Si3H8(ads) on NbSi2(10-12) (Si-term., 7.8 CH3/nm² preadsorbed), periodic surface cell of 1.53 square nanometres by rev-vdW-DF2 (remark: the surface itself rearranges; it may split as it lands; may include a further rebuilding of the surface) => Bader net charge Q_ads 0.00 e, change in surface work function after adsorption -0.04 eV, highest-frequency harmonic mode of the adsorbate 2161 1/cm
Ti [P63/mmc], Be interstitial (Be_i) by r²SCAN => local magnetic moment on Be 0 μB, trace of the relaxation volume tensor 11.1 Å^3, minimum Be-Ti distance 2.22 Å
CuAu-I Ga0.5Al0.5As, Co interstitial (Co_i), atomically ordered alloy by DD-RSH-CAM (remark: a lower state may be missing; this method missed its lab check on levels) => E_ZPL (electron capture, initial charge +2) 1.58 eV, relaxation energy for electron capture in charge state +2 0.55 eV, luminescence peak if a centre of charge +2 captures an electron radiatively 1.03 eV, full width at half maximum of the emission band at room temperature for electron capture at charge +2 0.40 eV
α-cristobalite SiO2(101) surface with a coverage of 4.9 F/nm², etch step (*O)2SiF2 + CF3(g) → (*O)SiF2(CF3) + *O• (CF3• breaking the Si-O back bond, from the Si side; once the site has reacted with 1 HF), lateral cell size: 1.63 nm² by r²SCAN+rVV10 => newly formed Si–C bond distance in the product state 1.90 Å
the gas-phase dissociative electron attachment e⁻ + Zr(NCO)(NMe2)3 → Zr(NMe2)3⁻ + NCO by PBE0-D3(BJ)//ωB97X-D3(BJ) (remark: not checked against measurements) => Eth (thermochemical, 0 K) 5.31 eV
fluorinated α-Al2O3(0001), θ(F) = 10.2 nm⁻², ligand transfer F* + B(CH3)3 → CH3* + BF(CH3)2, which hands CH3 to a top Al atom (originally bonded to 2 O and 2 F), in-plane supercell area: 1.37 nm2 by rev-vdW-DF2//r²SCAN+rVV10 (remark: r2SCAN+rVV10 missed its lab check on barriers; the starting site has a lower form) => activation barrier relative to the adsorbed state 0.37 eV, ΔETS (relative to the separated reactants) 0.13 eV, reverse activation barrier relative to the adsorbed products 0.23 eV
hydroxylated monoclinic HfO2(-111), with 2.3 terminal OH and 2.3 bridging OH per nm², O atom (bonded to C and Hf, and to Hf of the surface; one of 2 alike) of intact adsorbed Hf(OiPr)4, coverage 0.57 per nm² by r²SCAN on r²SCAN+rVV10 geometries => O Bader charge (ground state) -1.24 e, O Bader charge (core-hole state, incl. hole charge) -0.74 e, ΔN_Bader of the adsorbate (core-hole state minus ground state, overestimates charge transfer) 0.19, CLS_max − CLS_min for O 1s over like atoms (initial state) 0.08 eV
elementary step CH2NC* → CH2* + CN* over Si/Ti-terminated C54-TiSi2(131) with lattice axes ordered a < b < c by optB88-vdW//rev-vdW-DF2 (remark: the same calculation in rev-vdW-DF2 missed its lab check) => barrier height from the adsorbed reactant to the transition state 1.00 eV
GaAs(110) (clean surface), surface As atom (bonded to 3 Ga, and to B of the adsorbate; 0.3 Å below the adsorbate-free surface's top heavy atom) beside intact adsorbed BCl3, adsorbed at a surface density of 0.74 × 10¹⁴ per cm² by PBEsol ΔSCF on r²SCAN+rVV10 geometries (remark: its lab check passed, but had no case like this) => XPS chemical shift of As 3d5/2 from the substrate component 0.43 eV
beta-Si3N4, N vacancy defect complexed with N-site O (Vac_N–O_N), first N site 3-coordinate by Si, mean 1.73 Å, second N site 3-coordinate by Si, mean 1.74 Å, spin-only moments 0 μB (charge +2) and 1 μB (charge +1), charge +2 in a higher-lying local minimum by DD-r²SCAN (remark: one charge is never the lowest (negative U); the pair isn't bound at some charges; such values missed their lab check) => reorganization energy in charge state +2, from the optimized geometry of charge state +1 1.50 eV, dimensionless Huang–Rhys coupling constant S for the defect relaxing in charge state +2 from its charge +1 geometry 36, effective phonon energy at charge +2, +2/+1 configuration coordinate 38 meV, reorganization energy in charge state +1, from the optimized geometry of charge state +2 1.87 eV, dimensionless Huang–Rhys coupling constant S for the defect relaxing in charge state +1 from its charge +2 geometry 40, effective phonon energy at charge +1, +2/+1 configuration coordinate 43 meV
half-monolayer (2×1) phase of O in triply coordinated sites on W(110), Cl atom (in Cl3Hf; bonded to Hf, and to 2 W of the surface) of the adsorbed product of the step HfCl4 → HfCl3* + Cl*, adsorbed at a surface density of 0.88 × 10¹⁴ per cm² by PBEsol ΔSCF on r²SCAN+rVV10 geometries (remark: its lab check passed, but had no case like this; the product may have lower forms) => EB(Cl 2p3/2) (EF = 0, calibrated to one experimental line) 199.00 eV
Ta2AlC [P63/mmc], interstitial N, under 1 bar of N2, if no compound forms by RPBE on rescaled r²SCAN geometries (remark: not checked against measurements; beyond the dilute limit, so only a formal value) => log10 of the equilibrium concentration of dissolved N in atoms per host atom at 100 °C 7.3, log10 of the equilibrium concentration of dissolved N in atoms per host atom at 400 °C 1.7, log10 of the equilibrium concentration of dissolved N in atoms per host atom at 800 °C -0.8
zinc-blende ZnS [F-43m], Al on Zn's site next to a vacancy of S, charge -1, atom: Al with 3 S at 2.32 to 2.43 Å and 1 Zn at 2.49 Å, part of the defect by r²SCAN => net Bader charge on Al in the ground state 1.79 e
adsorbed Ti 2-mer on clean rutile-type TiO2(110), most favorable adsorption geometry found, cluster unreacted with the surface by r²SCAN+rVV10 (remark: this method missed its lab check; rests on an intact structure that is metastable against reacting with the surface; depends on the slab's thickness) => E_form per atom (vs. bulk metal) -0.15 eV, per-atom atomization energy of the supported cluster, to free atoms and the bare surface 5.02 eV
O_i defect in amorphous In-Ga oxide, cation ratio In:Ga = 1:2, average over sites by HSE06 (relaxed in HSE06) (remark: a learned potential made the glass; not checked against measurements; it may sooner change its charge at most sites; a lower hop is often missed) => lowest single-hop barrier (charge 0, the O-O bond passes to another pair of O) 1.50 eV
the third intermediate in the aqueous cleavage of the Si-N bond of Si(NH2)2(OH)-NH2 (a cluster model of silicon nitride) by acid hydrolysis with H3O⁺, 3 further explicit waters, etchant at 1 mol/L, associative path; at this point: adduct by B3LYP-D4/C-PCM => Si-N bond distance (bond to the leaving group) 1.950 Å